First-principles data

HSE run on Ru₃Pt₂NiAl₂ (P4/mmm) (remark: doubtful: it includes the strain energy of another functional's geometry) finished: formation enthalpy = -0.28 eV/atom
PET-OMAD-S (machine-learned potential) run on LaPt2Sn2 (P4/nmm) finished: formation enthalpy = -0.88 eV/atom
PET-OMat-S (machine-learned potential) run on Sr₂CuGa (R3m) finished: formation enthalpy = -0.25 eV/atom
GGA-PBEsol run on BaCo₃O₄ (Cmmm) finished: formation enthalpy = -1.26 eV/atom
r²SCAN run on TaZr₂Ru₄Ge₂Si₂ (Immm) finished: formation enthalpy = -0.64 eV/atom
MS2 run on KBaBi (P-62m) finished: formation enthalpy = -0.70 eV/atom
RPA@r2SCAN run on Pt2Tl3 (P-3m1) finished: formation enthalpy = -0.04 eV/atom
rSCAN run on FeGa (Pm-3m) finished: formation enthalpy = 0.09 eV/atom
rSCAN run on AgNa2VSe4 (I-42m) (remark: doubtful: it includes the strain energy of another functional's geometry) finished: formation enthalpy = -0.77 eV/atom
PET-OMAD-S (machine-learned potential) run on Ta₂MoSi₂C₅ (P3m1), 0% unlike-species pairs, P3m1 ordering finished: formation enthalpy = 0.07 eV/atom
optB88-vdW run on Sr2TeSeS2 (Pm) (remark: doubtful: it includes the strain energy of another functional's geometry) finished: formation enthalpy = -1.55 eV/atom
r²SCAN run on Ga₃Al₅N₇As (P3m1) finished: formation enthalpy = -1.11 eV/atom
SevenNet-0 (machine-learned potential) run on HfSn₂SiO₈ (Pmmm) finished: formation enthalpy = -2.24 eV/atom
r2SCAN+rVV10 run on Mn4CoPtNi4 (P4/m) (remark: not the ground state; doubtful: it relaxed to a cell whose proportions differ from the given one's by over 8%) finished: formation enthalpy = -0.29 eV/atom
HSE run on Ta₅Sb (Cmmm) (remark: doubtful: it includes the strain energy of another functional's geometry) finished: formation enthalpy = -0.13 eV/atom
SCAN run on Ru3PtAl4 (R-3m) (remark: doubtful: it includes the strain energy of another functional's geometry) finished: formation enthalpy = -1.08 eV/atom